Computed values

With PBEsol (partly with r²SCAN force constants) + T-matrix and Boltzmann transport, we obtain for Se replacing C (SeC) in 4H-SiC (4H polytype, C(h) site, q = +2, no phonon-carrier scattering, directionally averaged) (remark: the same calculation in r2SCAN missed its lab check on dopants that give free carriers; the defect's scattering is probably a little low; rough, as it's largely extrapolated to long waves) a k_L (300 K, defect conc. 1e21 cm⁻³) of 63.8 W/mK.
Calculations on polar o-ZrO₂ with 9.38% of the cations replaced by Pb and 4.69% of the O sites left vacant as compensation (no applied stress, one SQS realization with cell contents Zr₂₉Pb₃O₆₁) with HSE06 on r²SCAN+rVV10 geometries (remark: not checked against measurements) yield a theoretical band gap (counting any defect levels) of 3.95 eV.
With PBEsol (partly with r²SCAN force constants) + T-matrix and Boltzmann transport, we obtain for Li at an interstitial site (Liᵢ) in alpha-Al₂O₃ (space group R-3c) (+1 charge state, 1 × 10²⁰ defects per cm³, excluding scattering by free carriers, isotropic average) (remark: the same calculation in r2SCAN missed its lab check on dopants that give free carriers; the defect's scattering is probably a little low) a k_L (T = 300 K, boundary scattering length 20 nm) of 11.6 W/mK, a k_L (T = 300 K, boundary scattering length 100 nm) of 19.3 W/mK and a k_L (T = 300 K, boundary scattering length 1000 nm) of 28.5 W/mK.
Calculations on a Zn atom (neighbours O at 2.02, 2.06, 2.11 and 2.16 Å; H at 1.76 Å; nearest metal In at 2.98 Å; 1.76 Å from the defect) at an O vacancy holding two H (charge +1; as two H on metals; the missing O was bonded to 1 In and 3 Zn; nearest metals Zn at 1.8 Å, Zn at 2.1 Å, In at 2.1 Å, Zn at 2.6 Å and Zn at 3.5 Å) in amorphous In-Ga-Zn-O (In:Ga:Zn = 1:1:2) with HSE06 on r²SCAN geometries (remark: a learned potential made the glass; this form is never the stable one in HSE06) yield a s-orbital spin population in the atom's PAW sphere of 0.003 electrons, a p-orbital spin population in the atom's PAW sphere of 0.012 electrons and a d-orbital spin population in the atom's PAW sphere of 0.028 electrons.